Crystal & Symmetry & Case & Theory & Remark & Result \\
\hline
CH$_{3}$C(CH$_{3}$)NCCH$_{3}$(ads) → CH$_{3}$C(CH$_{3}$)N(ads) + CH$_{3}$C(ads) on Ni$_{2}$Al$_{3}$(10$\bar{1}$1) with Al termination & - & - & harmonic transition-state theory on rev-vdW-DF2 & this method missed its lab check on barriers & log10 k$_{f}$(200 °C) in s⁻¹ 3.6; log10 k$_{f}$(300 °C) in s⁻¹ 5.5; log10 k$_{f}$(400 °C) in s⁻¹ 6.9; log10 of the reverse rate constant in s⁻¹ at 300 °C, per site at unit coverages -8.7 \\
dissociation AlH$_{2}$(Me-amd)* → AlH$_{2}$* + Me-amd* on the Cu(111) surface & - & Me-amd: N,N'-dimethylacetamidinate & harmonic transition-state theory on RPBE//rev-vdW-DF2 & DFT didn't follow the whole path & log10 of the reactive sticking coefficient at 300 °C -15.7 \\
silicon (100) surface in the 2×1 reconstruction with one hydrogen atom at each end of every dimer & - & etch step (*Si)2(*SiH)Si• + CH2F2(g) → (*Si)2(*SiH)SiF + CH2F(g) (the dangling bond taking F from CH2F2), 1.18 nm² cell & r²SCAN+rVV10 & - & out-of-plane dipole change per cell at the transition state (relative to the surface before reaction, positive outwards) 0.42 e Å; Hirshfeld (stockholder) charge of the reacting silicon atom in the activated complex 0.08 e; Hirshfeld (stockholder) charge of the reacting carbon atom in the activated complex 0.12 e; Hirshfeld (stockholder) charge of the reacting fluorine atom in the activated complex -0.14 e; Δμ$_{⊥}$ per cell (outward positive, post-step minus pre-step surface, any gas product gone) -0.12 e Å \\
bare (111)-oriented aluminum surface & - & ordered monolayer of the phosphonic acid C8H19O3P (R-PO(OH)2 → RPO3H* + ½ H2, R = octyl) & BEEF-vdW on rev-vdW-DF2 geometries & not checked against measurements; a thicker slab binds a little more weakly; a small difference, which magnifies errors & grafting energy per additional molecule between grafting densities of 3.63 and 4.15 nm⁻² (negative = favourable) -2.5 eV; grafting energy per additional molecule between grafting densities of 4.15 and 4.84 nm⁻² (negative = favourable) -1.4 eV \\
a-InGaZnO$_{4}$ (6.9 OH/nm²) & - & band of the O-H stretch of hydrogen-bonded OH bonded to Ga and In (one mode per cell) at the reacting site before the step O-GaMe2* + H2O → O-GaMe(OH)* + CH4 (earlier: GaMe3 binds at O-H and loses Me as CH4), 1.2 nm² cell & r²SCAN+rVV10 & such values missed their lab check in r2SCAN+rVV10; one small patch, and a learned potential made the glass; rough for a hydrogen-bonded group & fundamental frequency in the Morse oscillator model 3136 cm^-1 \\
β-Si$_{3}$N$_{4}$(0001) with a mixed termination of 6.0 NH$_{2}$ nm⁻² and 6.0 NH nm⁻² & - & etch step (*N)2(*NH)Si(OH) + HCl(g) → (*N)2(*NH)SiCl + H2O(g) (HCl replacing OH), 1.50 nm² cell & rev-vdW-DF2//r²SCAN+rVV10 & r2SCAN+rVV10 missed its lab check on barriers; a higher saddle may lie on the way & TS energy relative to isolated reactants 1.33 eV; E$_{a}$,rev (from adsorbed products) 1.47 eV \\
cubic indium(III) phosphide & F$\bar{4}$3m & migration of the Cr interstitial, path: the lowest for long-range travel, charge +1 & DFT (PBEsol) & - & migration energy ΔE$_{m}$ 0.83 eV \\
hexagonal wurtzite ZnO(0001) surface hydroxylated with 5.6 bridge-bonded OH per nm² & - & reaction O-SnCl3* + H2O → O-SnCl2(OH)* + HCl (co-reactant's ligand exchange; following O-H* + SnCl4 → O-SnCl3* + HCl; the grafted Sn is bonded to one O and one OH of the surface), 1.08 nm² cell & r²SCAN+rVV10 & the polar slab has an unscreened field; the saddle may be that of another motion & zero-point energy correction to the activation energy from the adsorbed state -0.14 eV; zero-point energy correction to the transition-state energy relative to the separated reactants -0.01 eV \\
vacuum-separated HfO$_{2}$ (100) slab containing 6 cation planes and constructed from the non-centrosymmetric orthorhombic structure (space group Pca2_1) & - & polar axis c, 1×2 cell, bare, doped with 1 Be for Hf and 1 O vacancy per 51 Å² cell, dopants in the second cation layer & r²SCAN+rVV10 & not checked against measurements & E$_{sol}$(Be) per Be, wurtzite BeO absorbed, monoclinic HfO$_{2}$ expelled 1.608 eV per Be; ΔE$_{vac}$(doped) − ΔE$_{vac}$(undoped) with ΔE$_{vac}$ taken as dopant-side face minus far face 0.18 eV \\
MoCp2Cl2 adsorbed on Mo(110) precovered with 11.4 H per nm² & - & 1.75 nm² cell & optB88-vdW//rev-vdW-DF2 & the same calculation in rev-vdW-DF2 missed its lab check on clean surfaces; an adsorbed state may be short-lived & ΔE$_{ads}$ (negative for stable adsorption) -2.38 eV \\
the aqueous equilibrium [Ir(H2O)6]³⁺ + C3H2O4²⁻ ⇌ [Ir(C3H2O4)(H2O)4]⁺ + 2 H2O & - & ligand, in any protonation state: malonate & r²SCAN-D4/SMD//B3LYP-D4 with 12 explicit outer waters & the same calculation in ωB97M-V/SMD missed its lab check; the method's mean absolute error on like measurements is 2.9 log units & log stability constant (log₁₀ K) at 25 °C 15.1 \\
gas-phase dissociative ionization e⁻ + PMe2(NEtMe) → PMe2 + NEtMe⁺ (rearranged) + 2 e⁻ & - & - & r²SCAN-D4//ωB97X-D3(BJ) & not checked against measurements & 0 K thermochemical threshold energy 7.95 eV \\